According to r2SCAN, IrInSn2 (#63) has an Ir 5d orbital occupancy per atom of 8.1, an occupied Ir 5d band center relative to the Fermi level of -3.33 eV, an In 5s orbital occupancy per atom of 1.3, an occupied In 5s band center relative to the Fermi level of -5.57 eV, an In 5p orbital occupancy per atom of 1.8 and an occupied In 5p band center relative to the Fermi level of -4.73 eV. According to r2SCAN+rVV10, Na3LaI6 (C2) has a La 5d orbital occupancy per atom of 1.7, a La 4f orbital occupancy per atom of 0.2, a centre of gravity of the occupied La 4f states with respect to the top of the valence band of -0.60 eV, an I 5p orbital occupancy per atom of 5.5 and a centre of gravity of the occupied I 5p states with respect to the top of the valence band of -1.00 eV. According to r2SCAN+U, CuNi2AsO6 (#1) has an As 4p orbital occupancy per atom of 1.1, a centre of gravity of the occupied As 4p states with respect to the top of the valence band of -6.12 eV, an O 2p orbital occupancy per atom of 5.0 and a centre of gravity of the occupied O 2p states with respect to the top of the valence band of -3.54 eV. At the r2SCAN level, NbMn2Pd9 (#123) shows a Nb 4d orbital occupancy per atom of 3.9, an occupied Nb 4d band center relative to the Fermi level of -3.30 eV, a Mn 3d orbital occupancy per atom of 5.4, an occupied Mn 3d band center relative to the Fermi level of -2.97 eV, a Pd 4d orbital occupancy per atom of 9.3 and an occupied Pd 4d band center relative to the Fermi level of -2.89 eV. According to r2SCAN+rVV10, SrLaPd2Sb2 (#164) has a Sb 5s orbital occupancy per atom of 1.6, an occupied Sb 5s band center relative to the Fermi level of -9.35 eV, a Sb 5p orbital occupancy per atom of 4.0 and an occupied Sb 5p band center relative to the Fermi level of -2.35 eV. According to r2SCAN, In4GaSn4 (#10) has a Ga 4p orbital occupancy per atom of 1.8, an occupied Ga 4p band center relative to the Fermi level of -3.50 eV, a Sn 5s orbital occupancy per atom of 1.5, an occupied Sn 5s band center relative to the Fermi level of -6.71 eV, a Sn 5p orbital occupancy per atom of 2.4 and an occupied Sn 5p band center relative to the Fermi level of -2.89 eV. According to r2SCAN, β-YbAlB4 has a B 2p orbital occupancy per atom of 2.5 and an occupied B 2p band center relative to the Fermi level of -4.45 eV. At the r2SCAN+rVV10 level, CsRbSiTe2Se (#12) shows a Cs 5p orbital occupancy per atom of 6.0, a centre of gravity of the occupied Cs 5p states with respect to the top of the valence band of -8.17 eV, a Rb 4p orbital occupancy per atom of 6.0, a centre of gravity of the occupied Rb 4p states with respect to the top of the valence band of -10.82 eV, a Si 3p orbital occupancy per atom of 2.4 and a Te 5s orbital occupancy per atom of 1.8. At the r2SCAN level, LaYNiIr (#38) shows a Ni 3d orbital occupancy per atom of 8.9, an occupied Ni 3d band center relative to the Fermi level of -1.73 eV, an Ir 5d orbital occupancy per atom of 8.2 and an occupied Ir 5d band center relative to the Fermi level of -2.54 eV. According to r2SCAN, Gd(OH)2Cl (#11) has a H 1s orbital occupancy per atom of 0.3, a centre of gravity of the occupied H 1s states with respect to the top of the valence band of -5.29 eV, a Cl 3p orbital occupancy per atom of 5.5 and a centre of gravity of the occupied Cl 3p states with respect to the top of the valence band of -1.37 eV. According to r2SCAN, Mn2Pt5Al (Pbam) has a Mn 3d orbital occupancy per atom of 5.5, an occupied Mn 3d band center relative to the Fermi level of -2.95 eV, a Pt 5d orbital occupancy per atom of 9.1, an occupied Pt 5d band center relative to the Fermi level of -3.48 eV, an Al 3p orbital occupancy per atom of 2.4 and an occupied Al 3p band center relative to the Fermi level of -4.54 eV. According to r2SCAN, Cs2AgPdF6 (#225) has a Cs 5p orbital occupancy per atom of 5.9, an occupied Cs 5p band center relative to the Fermi level of -6.89 eV, an Ag 4d orbital occupancy per atom of 9.7, an occupied Ag 4d band center relative to the Fermi level of -2.28 eV, a Pd 4d orbital occupancy per atom of 8.1 and an occupied Pd 4d band center relative to the Fermi level of -3.00 eV. At the r2SCAN+rVV10 level, C13H16N2O4 (#4) shows a N 2p orbital occupancy per atom of 3.3 and a centre of gravity of the occupied N 2p states with respect to the top of the valence band of -5.33 eV. At the r2SCAN level, K2LiMnP2 (#72) shows a K 3p orbital occupancy per atom of 6.0, an occupied K 3p band center relative to the Fermi level of -15.09 eV, a Mn 3d orbital occupancy per atom of 5.5, an occupied Mn 3d band center relative to the Fermi level of -3.30 eV, a P 3p orbital occupancy per atom of 4.5 and an occupied P 3p band center relative to the Fermi level of -2.32 eV. At the r2SCAN level, CmCO (#12) shows an O 2p orbital occupancy per atom of 4.8 and a centre of gravity of the occupied O 2p states with respect to the top of the valence band of -2.81 eV. According to r2SCAN, La2Pt4ZnSi3 (#115) has a Zn 3d orbital occupancy per atom of 9.9, an occupied Zn 3d band center relative to the Fermi level of -7.62 eV, a Si 3p orbital occupancy per atom of 2.9 and an occupied Si 3p band center relative to the Fermi level of -3.83 eV. According to r2SCAN, NbVRu2Sb2 (Pm) has a Sb 5s orbital occupancy per atom of 1.5, a centre of gravity of the occupied Sb 5s states with respect to the top of the valence band of -10.13 eV, a Sb 5p orbital occupancy per atom of 3.4 and a centre of gravity of the occupied Sb 5p states with respect to the top of the valence band of -3.64 eV. At the r2SCAN level, BaNi3Ge2 (#12) shows a Ba 5p orbital occupancy per atom of 5.9, an occupied Ba 5p band center relative to the Fermi level of -13.74 eV, a Ni 3d orbital occupancy per atom of 8.9, an occupied Ni 3d band center relative to the Fermi level of -1.96 eV, a Ge 4s orbital occupancy per atom of 1.6 and an occupied Ge 4s band center relative to the Fermi level of -8.91 eV. According to r2SCAN, Zr8Sn4CN3 (#164) has a Zr 4d orbital occupancy per atom of 2.9, an occupied Zr 4d band center relative to the Fermi level of -2.97 eV, a Sn 5s orbital occupancy per atom of 1.4, an occupied Sn 5s band center relative to the Fermi level of -7.85 eV, a Sn 5p orbital occupancy per atom of 2.8 and an occupied Sn 5p band center relative to the Fermi level of -3.30 eV. At the r2SCAN+rVV10 level, C22H40N6NiO2 (#2) shows a N 2p orbital occupancy per atom of 3.8, a centre of gravity of the occupied N 2p states with respect to the top of the valence band of -5.21 eV, a H 1s orbital occupancy per atom of 0.7, a centre of gravity of the occupied H 1s states with respect to the top of the valence band of -6.25 eV, a Ni 3d orbital occupancy per atom of 8.3 and a centre of gravity of the occupied Ni 3d states with respect to the top of the valence band of -1.83 eV. At the r2SCAN level, LaCu2ScO2Se2 (#99) shows a La 5d orbital occupancy per atom of 1.3, a centre of gravity of the occupied La 5d states with respect to the top of the valence band of -4.46 eV, a La 4f orbital occupancy per atom of 0.2, a centre of gravity of the occupied La 4f states with respect to the top of the valence band of -3.35 eV, a Cu 3d orbital occupancy per atom of 9.8 and a centre of gravity of the occupied Cu 3d states with respect to the top of the valence band of -2.17 eV. According to r2SCAN, Y11In6Si4 (I4/mmm) has a Si 3p orbital occupancy per atom of 3.2 and an occupied Si 3p band center relative to the Fermi level of -1.90 eV. According to r2SCAN+rVV10, Sn2P2O7 (#2) has an O 2p orbital occupancy per atom of 5.0 and a centre of gravity of the occupied O 2p states with respect to the top of the valence band of -4.25 eV. At the r2SCAN level, CrUS3 (#62) shows a Cr 3d orbital occupancy per atom of 4.7, an occupied Cr 3d band center relative to the Fermi level of -2.80 eV, a U 6d orbital occupancy per atom of 2.2, a U 5f orbital occupancy per atom of 3.0, an occupied U 5f band center relative to the Fermi level of -0.91 eV and a S 3p orbital occupancy per atom of 4.6.